First-principles data

- third transition state in the aqueous cleavage of the Si-Si bond of SiH(OSiH3)2-SiH3 (a cluster model of silicon's native oxide) by NH2O⁻, 3 further explicit waters, etchant at 1 mol/L, associative path; at this point: H transfer: B3LYP-D4/C-PCM distance between the central Si and the leaving Si 4.147 angstrom, modulus of the imaginary frequency ω_i 1347 cm⁻¹